First-principles data

crystal, space group, theory, result
Ag3TaTe4, P-43m, hybrid DFT (HSE06), calculated E_gap 1.90 eV
β-LiRhO₂, -, DFT (r2SCAN), distance to the convex hull 8 meV atom⁻¹; cohesion energy 4.59 eV per atom; crystal density 6.18 g/cm³
Na₃Cu₃As₂, R-3m, r²SCAN + SOC, spin splitting ΔEVB 0.00 meV; valence-band spin-splitting constant 0.00 eV Å; conduction-band spin splitting 0.00 meV; conduction band spin splitting parameter αc 0.00 eV Å
TaNi₂Se₂S, P2₁/m, r²SCAN+rVV10, average volume per atom 18.6 Å³ per atom
La₂Al₂I, P6₃/mmc, r²SCAN+rVV10, lanthanum 5d density of states at the Fermi energy per eV per lanthanum atom 0.67; lanthanum 4f density of states at the Fermi energy per eV per lanthanum atom 0.054; aluminum 3p density of states at the Fermi energy per eV per aluminum atom 0.11; iodine 5p density of states at the Fermi energy per eV per iodine atom 0.026
YScPd₁₄, P4/mmm, DFT (r2SCAN), mean net atomic charge of Y from Bader analysis 1.72 e; mean net atomic charge of Sc from Bader analysis 1.68 e; mean net atomic charge of Pd from Bader analysis -0.24 e
Mn5P4, I4/m, DFT (r2SCAN), DOS(EF) 0.57 per eV per atom
Sc₉Hf₂Zr, P4/mmm, DFT (r2SCAN), worst-axis ρ0λ 73.3 ×10⁻¹⁶ Ω m²; transport spin polarization -1 %
Rb2UCl5, Pnma, hybrid DFT (HSE06), calculated minimum direct band gap 3.29 eV
Mg₅Au₄, P6₃/mcm, DFT (r2SCAN), gold 5d density of states at the Fermi energy per eV per gold atom 0.034
disodium manganese diphosphate, P-1, r²SCAN+U, hole effective mass mh* at 9° from [010] 34 m_e
Ac₄Ir₂Se, R-3m, r²SCAN+rVV10, average volume per atom 33.4 Å³ per atom